Calculated properties

Ba4BiSbAt2 (space group P2/m, #10); r²SCAN+rVV10; barium 5p occupation number per atom 6.0; centroid of the occupied Ba 5p PDOS (E_VBM = 0) -13.41 eV; bismuth 6s occupation number per atom 1.8; centroid of the occupied Bi 6s PDOS (E_VBM = 0) -8.96 eV; bismuth 6p occupation number per atom 5.0; centroid of the occupied Bi 6p PDOS (E_VBM = 0) -0.43 eV
MgIn12Sn6 (space group R-3, #148); r²SCAN; tin 5p occupation number per atom 2.5; centroid of the occupied Sn 5p PDOS (EF = 0) -2.92 eV
CsNa2Be6(BO3)5 (space group C2, #5); r²SCAN; cesium 5p occupation number per atom 5.9; centroid of the occupied Cs 5p PDOS (E_VBM = 0) -6.32 eV; boron 2p occupation number per atom 1.1; centroid of the occupied B 2p PDOS (E_VBM = 0) -4.55 eV; oxygen 2p occupation number per atom 5.0; centroid of the occupied O 2p PDOS (E_VBM = 0) -3.16 eV
C16H15FN2Pd (space group C2/c, #15); r²SCAN+rVV10; carbon 2p occupation number per atom 2.9; centroid of the occupied C 2p PDOS (E_VBM = 0) -5.20 eV; fluorine 2p occupation number per atom 5.7; centroid of the occupied F 2p PDOS (E_VBM = 0) -2.34 eV
Rb2KAsBr6 (space group Fm-3m, #225); r²SCAN+rVV10; rubidium 4p occupation number per atom 6.0; centroid of the occupied Rb 4p PDOS (E_VBM = 0) -10.01 eV; potassium 3p occupation number per atom 6.0; centroid of the occupied K 3p PDOS (E_VBM = 0) -12.18 eV; arsenic 4s occupation number per atom 2.0; centroid of the occupied As 4s PDOS (E_VBM = 0) -9.17 eV
C11H12Br2N2Pd (space group P-1, #2); r²SCAN+rVV10; nitrogen 2p occupation number per atom 3.3; centroid of the occupied N 2p PDOS (E_VBM = 0) -5.37 eV; hydrogen 1s occupation number per atom 0.6; centroid of the occupied H 1s PDOS (E_VBM = 0) -6.15 eV; palladium 4d occupation number per atom 8.8; centroid of the occupied Pd 4d PDOS (E_VBM = 0) -1.60 eV
Ni12GeSb3 (space group P4/mmm, #123); r²SCAN; nickel 3d occupation number per atom 8.9; centroid of the occupied Ni 3d PDOS (EF = 0) -2.11 eV; germanium 4s occupation number per atom 1.5; centroid of the occupied Ge 4s PDOS (EF = 0) -9.98 eV; germanium 4p occupation number per atom 3.1; centroid of the occupied Ge 4p PDOS (EF = 0) -5.01 eV
YFe7Co5 (space group Imm2, #44); r²SCAN; yttrium 4d occupation number per atom 2.4; centroid of the occupied Y 4d PDOS (EF = 0) -2.66 eV; iron 3d occupation number per atom 6.7; centroid of the occupied Fe 3d PDOS (EF = 0) -2.86 eV; cobalt 3d occupation number per atom 7.8; centroid of the occupied Co 3d PDOS (EF = 0) -2.88 eV
Sr2IrSi (space group R3m, #160); r²SCAN+rVV10; iridium 5d occupation number per atom 8.4; centroid of the occupied Ir 5d PDOS (EF = 0) -2.84 eV; silicon 3p occupation number per atom 3.2; centroid of the occupied Si 3p PDOS (EF = 0) -3.30 eV
Au2TiIn (space group Fm-3m, #225); r²SCAN; indium 5p occupation number per atom 2.7; centroid of the occupied In 5p PDOS (EF = 0) -3.97 eV
Ir4PdIn5 (space group P4/mmm, #123); r²SCAN; palladium 4d occupation number per atom 9.4; centroid of the occupied Pd 4d PDOS (EF = 0) -3.48 eV; iridium 5d occupation number per atom 8.2; centroid of the occupied Ir 5d PDOS (EF = 0) -2.62 eV; indium 5s occupation number per atom 0.9; centroid of the occupied In 5s PDOS (EF = 0) -7.19 eV
Na4Ni(P2O7)F2 (space group Imma, #74); r²SCAN+U; fluorine 2p occupation number per atom 5.8; centroid of the occupied F 2p PDOS (E_VBM = 0) -2.53 eV
Mg2ZrPd (space group Cmcm, #63); r²SCAN; zirconium 4d occupation number per atom 3.3; centroid of the occupied Zr 4d PDOS (EF = 0) -1.70 eV; palladium 4d occupation number per atom 9.4; centroid of the occupied Pd 4d PDOS (EF = 0) -3.81 eV
ZrPtZn3 (space group P21/m, #11); r²SCAN; zirconium 4d occupation number per atom 3.5; centroid of the occupied Zr 4d PDOS (EF = 0) -2.11 eV; platinum 5d occupation number per atom 9.2; centroid of the occupied Pt 5d PDOS (EF = 0) -3.61 eV; zinc 3d occupation number per atom 9.9; centroid of the occupied Zn 3d PDOS (EF = 0) -7.53 eV
EuAsO2I (space group P21/m, #11); r²SCAN; arsenic 4p occupation number per atom 1.7; centroid of the occupied As 4p PDOS (E_VBM = 0) -6.79 eV; oxygen 2p occupation number per atom 4.6; centroid of the occupied O 2p PDOS (E_VBM = 0) -6.11 eV; iodine 5p occupation number per atom 5.3; centroid of the occupied I 5p PDOS (E_VBM = 0) -3.88 eV
Tl4OBrCl (space group P21/m, #11); r²SCAN+rVV10; bromine 4p occupation number per atom 5.3; centroid of the occupied Br 4p PDOS (E_VBM = 0) -2.04 eV; chlorine 3p occupation number per atom 5.4; centroid of the occupied Cl 3p PDOS (E_VBM = 0) -2.44 eV
Y12ZrIn3 (space group P4/mmm, #123); r²SCAN; indium 5p occupation number per atom 2.6; centroid of the occupied In 5p PDOS (EF = 0) -1.64 eV
La6MgNi2 (space group Immm, #71); r²SCAN; lanthanum 5d occupation number per atom 2.4; centroid of the occupied La 5d PDOS (EF = 0) -1.33 eV; lanthanum 4f occupation number per atom 0.1; centroid of the occupied La 4f PDOS (EF = 0) -1.27 eV; nickel 3d occupation number per atom 8.8; centroid of the occupied Ni 3d PDOS (EF = 0) -2.19 eV
Pt12AgSb3 (space group P4/mmm, #123); r²SCAN; platinum 5d occupation number per atom 9.1; centroid of the occupied Pt 5d PDOS (EF = 0) -3.45 eV; silver 4d occupation number per atom 9.8; centroid of the occupied Ag 4d PDOS (EF = 0) -4.37 eV; antimony 5s occupation number per atom 1.7; centroid of the occupied Sb 5s PDOS (EF = 0) -10.46 eV
Cs2Rb3TlI6 (space group C2/m, #12); r²SCAN+rVV10; cesium 5p occupation number per atom 6.0; centroid of the occupied Cs 5p PDOS (E_VBM = 0) -7.12 eV; rubidium 4p occupation number per atom 6.0; centroid of the occupied Rb 4p PDOS (E_VBM = 0) -9.70 eV; thallium 6s occupation number per atom 2.0; centroid of the occupied Tl 6s PDOS (E_VBM = 0) -3.65 eV
La4Ga2Si5 (space group P2/m, #10); r²SCAN; lanthanum 5d occupation number per atom 2.2; centroid of the occupied La 5d PDOS (EF = 0) -2.14 eV; lanthanum 4f occupation number per atom 0.1; centroid of the occupied La 4f PDOS (EF = 0) -1.64 eV; gallium 4s occupation number per atom 1.0; centroid of the occupied Ga 4s PDOS (EF = 0) -7.07 eV
CaPtAg (space group Imma); r²SCAN; platinum 5d occupation number per atom 9.3; centroid of the occupied Pt 5d PDOS (EF = 0) -2.92 eV; silver 4d occupation number per atom 9.8; centroid of the occupied Ag 4d PDOS (EF = 0) -5.23 eV
MgPtAl5 (space group P4/mmm, #123); r²SCAN; platinum 5d occupation number per atom 9.0; centroid of the occupied Pt 5d PDOS (EF = 0) -5.10 eV; aluminum 3p occupation number per atom 2.3; centroid of the occupied Al 3p PDOS (EF = 0) -4.06 eV
Y4AgSe2S (space group P2/m, #10); r²SCAN; silver 4d occupation number per atom 9.7; centroid of the occupied Ag 4d PDOS (EF = 0) -5.68 eV; yttrium 4d occupation number per atom 2.2; centroid of the occupied Y 4d PDOS (EF = 0) -2.96 eV; selenium 4p occupation number per atom 4.6; centroid of the occupied Se 4p PDOS (EF = 0) -4.84 eV
Ba5As2OSe (space group Cmc21); r²SCAN+rVV10; oxygen 2p occupation number per atom 5.2; centroid of the occupied O 2p PDOS (E_VBM = 0) -2.96 eV; selenium 4p occupation number per atom 5.3; centroid of the occupied Se 4p PDOS (E_VBM = 0) -2.61 eV
NbNi3 (space group Pmmn); r²SCAN; niobium 4d occupation number per atom 4.4; centroid of the occupied Nb 4d PDOS (EF = 0) -3.23 eV; nickel 3d occupation number per atom 8.8; centroid of the occupied Ni 3d PDOS (EF = 0) -2.22 eV
Cd3(TeO3)2Cl2 (space group C2/m); r²SCAN+rVV10; chlorine 3p occupation number per atom 5.7; centroid of the occupied Cl 3p PDOS (E_VBM = 0) -1.81 eV; oxygen 2p occupation number per atom 5.1; centroid of the occupied O 2p PDOS (E_VBM = 0) -2.57 eV
Ga7AlO12 (space group P-1); r²SCAN; gallium 4s occupation number per atom 0.5; centroid of the occupied Ga 4s PDOS (E_VBM = 0) -5.72 eV; gallium 4p occupation number per atom 0.7; centroid of the occupied Ga 4p PDOS (E_VBM = 0) -3.50 eV; aluminum 3p occupation number per atom 0.6; centroid of the occupied Al 3p PDOS (E_VBM = 0) -3.56 eV
TlPbInF6 (space group Imma, #74); r²SCAN; fluorine 2p occupation number per atom 5.6; centroid of the occupied F 2p PDOS (E_VBM = 0) -2.65 eV
CuZn3Ga (space group Cmcm); r²SCAN; gallium 4p occupation number per atom 3.3; centroid of the occupied Ga 4p PDOS (EF = 0) -3.94 eV
C17H16N4S (space group P-1, #2); r²SCAN+rVV10; sulfur 3p occupation number per atom 4.4; centroid of the occupied S 3p PDOS (E_VBM = 0) -1.63 eV
Sr2AgZn3 (space group Cm); r²SCAN; silver 4d occupation number per atom 9.9; centroid of the occupied Ag 4d PDOS (EF = 0) -5.02 eV; zinc 3d occupation number per atom 10; centroid of the occupied Zn 3d PDOS (EF = 0) -7.31 eV